DFT results

Crystal	Symmetry	Case	Theory	Remark	Result
orthorhombic LaNiGe2(001) slab	No. 62	film thickness 15.7 Å	vdW-DF2	doubtful: it includes the strain energy of another functional's geometry	γ_surf 0.9 J m-2
orthorhombic La2GaAl4Si	No. 38	-	PET-MAD-S 1.6 (machine-learned potential)	-	polycrystalline shear wave velocity 2.866 km s⁻¹; elastic Debye temperature θD 339.2 K
A15 V3Pd	No. 223	As replacing Pd, 25% As substitution	r²SCAN	-	density of electronic states g(E) within roughly 0.4 eV on either side of the Fermi level 0.968 states/eV per atom
Ba4InO	I41/a	(001) surface, 13.5 Å film	r2SCAN+rVV10	-	density of electronic states g(E) within roughly 0.2 eV on either side of the Fermi level 1.032 states/eV per atom
BeSiAs2	Pmn21	-	HSE06	-	CBM effective mass 0.32 m0
TiVGe	P4/nmm	(100) surface, 10.6 Å film	r²SCAN	-	density of electronic states g(E) within roughly 0.2 eV on either side of the Fermi level 0.841 states/eV per atom
tetragonal Ba4SnP(101) slab	No. 123	film thickness 4.6 Å	HSE06	-	WF 2.0 eV
Nb3B2	P4/mbm	Mo substituting for Nb (6-fold site), 1 in 18	r²SCAN	-	unit-cell edge length a 6.195 Å; c-axis length 3.285 Å; average bond length at the dopant site (6 nearest neighbors) 2.452 Å; change in average atomic volume -0.616 %